Calculated properties

| crystal | space group | functional | result |
|---|---|---|---|
| UB₄O₈ | C2/c, No. 15 | r2SCAN+U | electron mass (along c) 3.1 m_e |
| Fr₂GeB₄O₉ | C2, No. 5 | r²SCAN | electron mass (at 20° from the normal to the ab plane) 0.45 m_e; electron mass (at 20° from a) 0.50 m_e; electron mass (along b) 0.51 m_e |
| TlSrNbS₄ | P2₁/m, No. 11 | r2SCAN+rVV10 | electron mass (along b) 0.66 m_e; electron mass (at 18° from [10−1]) 1.1 m_e; electron mass (at 6° from [101]) 4.1 m_e |
| KHgBrF₂ | P2₁/m, No. 11 | r2SCAN+rVV10 | electron mass (at 6° from a) 0.39 m_e; electron mass (along b) 0.64 m_e; electron mass (at 6° from the normal to the ab plane) 0.90 m_e |
| Mn5Fe(PO4)6 | P1 | r2SCAN+U | electron mass (at 3° from [1−10]) 0.75 m_e; electron mass (at 3° from [110]) 0.95 m_e |
| KSnS₃ | P-1, No. 2 | r2SCAN+rVV10 | electron mass (at 15° from c) 0.37 m_e; electron mass (at 20° from the normal to the bc plane) 1.3 m_e; electron mass (at 20° from b) 1.9 m_e |
| Cs₃TiF₈ | Cmcm, No. 63 | r²SCAN | electron mass (along c) 42 m_e |
| Ba₄AgGaS₆ | P2₁/c, No. 14 | r2SCAN+rVV10 | electron mass (along a) 0.32 m_e; electron mass (along b) 0.64 m_e; electron mass (normal to the ab plane) 1.1 m_e |